First-principles data

La3 N3 O4 Ti2 (#71) by optB88-vdW (remark: doubtful: it includes the strain energy of another functional's geometry) → E_form -2.81 eV atom⁻¹
Ge1 Mo1 Si3 W1 (#8), +3% (001) biaxial strain, out-of-plane dimension fixed by LDA → N(E) within ~0.2 eV of E_F 0.163 states/eV per atom
Ge6 Pb2 Si3 Sn1 (#157), (0001) plane strained biaxially by -2.4% by LDA (remark: doubtful) → energy relative to the unstrained structure 13.95 meV atom⁻¹
YLuSi2O7 (C2) by PBEsol → electron effective mass m* 0.48 m_0
InBAl2Sb4 (Pm) by PET-OMat-S+D3(BJ) (machine-learned potential) → lowest q = 0 optical phonon frequency ν_opt (minus sign if imaginary) 40.01 1/cm
In4P2AsSb (P-4m2), -0.75% biaxial strain in the (001) plane by HSE06 → calculated E_gap 0.42 eV
Al1 N2 Sc1 (#123) by r²SCAN → atomic volume 10.1 Å³ per atom
In2GaN3 (Imm2) by PBE → atomic volume 14.5 Å³ per atom
Cd1 F4 Zn1 (#65) by PBEsol → atomic volume 13.4 Å³ per atom
As1 B5 Ga1 N5 (#156), lattice parameters set to GaB5N5P values by r2SCAN+rVV10 → N(E) within ~0.4 eV of E_F 0.272 states/eV per atom
B-α cesium tin triiodide, -2% axial strain in the [001] direction by PBEsol (remark: doubtful: the gap is so narrow that the bands may be crossed or inverted) → calculated direct band gap 0.117 eV
NaCl-type gadolinium monosulfide, (11-20) plane strained biaxially by -3% by SevenNet-0 (machine-learned potential) → energy relative to the unstrained structure 17.20 meV atom⁻¹, direction-averaged in-plane stress σ_ip (positive for tension) -4.383 GPa